Simulation summary

| compound | symmetry | method | result |
|---|---|---|---|
| Cs2MnZrS4 | Fddd, No. 70 | r2SCAN+rVV10 shifted to the HSE06 gap | refractive index n (λ → ∞) 1.98; clamped-ion dielectric permittivity ε(∞) 3.92; refractive index at 589 nm 2.05; zero-frequency electronic birefringence Δn(0) 0.170; birefringence (λ = 589 nm) 0.201; Abbe number 19 |
| Re2C | P6_3/mmc, No. 194 | r²SCAN | optical dielectric constant (real part, 633 nm) 14; Im(ε) at 633 nm 15 |
| VPt12Ga3 | P4/mmm, No. 123 | r²SCAN | average volume per atom 14.9 Å³ per atom |
| C11H9ClN4O4 | P-1 | r2SCAN+rVV10 shifted to the HSE06 gap | E_onset (direct absorption, α = 1/μm) 3.49 eV; calculated offset of the absorption onset above the band gap 0.19 eV; E_onset (direct absorption, α = 10/μm) 3.54 eV; direct-transition absorption coefficient α(589 nm) 0.00 per μm; maximum theoretical PV efficiency for a 0.5-micrometer-thick absorber (direct absorption only) 1.4 % |
| Sr4IrAu | P4/mmm, No. 123 | r²SCAN | unscreened plasma frequency 1.54 eV; vF,rms 4.70 ×10⁵ m/s; resistivity–mean free path product (ρλ) 99.7 ×10⁻¹⁶ Ω m²; minimum plasma frequency 1.47 eV; highest plasma frequency ωp in any direction 1.57 eV; ρ0λ along the best axis 96.4 ×10⁻¹⁶ Ω m² |
| Tl2Ni3S4 | Fmmm | r²SCAN | density of states effective mass for electrons 0.71 m_e; effective conduction band density of states (300 K) 1.5e+19 cm^-3; gap to the next-higher conduction band 0.41 eV; hole effective mass 3.0 m_e; mdh* 6.3 m_e; effective density of states at the valence band edge at 300 K 4e+20 cm^-3 |
| LiHg2Br5 | P1 | r2SCAN+rVV10 | 5d-projected electron count per Hg site in the occupied bands 9.9; mean energy of the filled mercury 5d states measured from the valence band edge -5.74 eV; 4p-projected electron count per Br site in the occupied bands 5.5; mean energy of the filled bromine 4p states measured from the valence band edge -1.44 eV |
| SnTe5 | C2/m, No. 12 | r2SCAN+rVV10 | second-order elastic constant C46 3.4 GPa |
| SrIBr2 | C2/m, No. 12 | r2SCAN+rVV10 | calculated minimum direct band gap 1.99 eV; calculated Eg (with SOC) 1.86 eV |
| NaYSn2Br8 | P2/m, No. 10 | r2SCAN+rVV10 | Vzz at the Na nucleus 0.43 ×10²¹ V/m²; asymmetry parameter of the electric field gradient at Na 0.50; unsigned quadrupole coupling constant (QCC) of Na 1.09 MHz; highest pure quadrupole resonance frequency of sodium 0.566 MHz; Vzz at the Y nucleus 1.00 ×10²¹ V/m²; asymmetry parameter of the electric field gradient at Y 0.36 |
| MgZrMo3O12 | Pna2_1, No. 33 | r²SCAN | unsigned quadrupole coupling constant (QCC) of Zr 6.32 MHz; highest pure quadrupole resonance frequency of zirconium 1.83 MHz |
| Zr2Ta3Ru | P6_3/mmc, No. 194 | r²SCAN | unscreened intraband plasma energy 3.10 eV; minimum Drude plasma frequency over polarization directions 2.66 eV; ħω of the lowest plasmon 18.84 eV; quasi-static Q_LSPR (−ε1/ε2) at 633 nm 0.25; fraction of incident sunlight absorbed by an opaque specimen 38 %; fraction of daylight transmitted by a 10-nm-thick film 18 % |